First-principles data

- MnSn2O2Br2 (C2/m): r²SCAN+U+rVV10 shifted to the HSE06 gap n(589 nm, E ⊥ ab) 2.25, refractive index n$_{b}$ at 589 nm 2.37, index of refraction for a-polarized light (589 nm) 2.57
- Cl$_{6}$GaK$_{3}$ (Cmc2$_{1}$): r²SCAN+rVV10 mean Bader charge on potassium atoms 0.86 e, mean Bader charge on gallium atoms 1.66 e, mean Bader charge on chlorine atoms -0.71 e
- K4Pu3TiTe8 (R-3m): r²SCAN+rVV10 μ_0M_s 0.33 T
- F$_{8}$Fe$_{5}$O$_{2}$ (P2$_{1}$/c): r²SCAN+U shifted to the HSE06 gap calculated energy difference ΔE (absorption onset minus band gap) 1.30 eV, direct optical absorption onset E$_{onset}$ at 10 μm⁻¹ 3.19 eV, α at 589 nm (direct transitions only) 0.00 per μm, theoretical maximum power conversion efficiency of a 0.5 μm thick solar cell from direct absorption 2.5 %
- Fe$_{4}$Pd$_{3}$Rh$_{2}$ (P$\bar{3}$m1): r2SCAN μ_0M_s 1.52 T, electron spin polarisation at ε$_{F}$ -67 %
- Ag$_{2}$Ca$_{3}$Cu (Pnma): r2SCAN average volume per atom 26.1 A^3/atom
- CsNaO$_{3}$Ti (Cmcm): r²SCAN shifted to the HSE06 gap index of refraction for a-polarized light (589 nm) 1.83, refractive index n$_{b}$ at 589 nm 1.93, n$_{c}$(589 nm) 1.92
- Fe$_{2}$IrPt$_{8}$ (C2/m), 193Ir Mössbauer spectrum: r2SCAN Ir Mössbauer isomer shift with respect to iridium metal -0.86 mm/s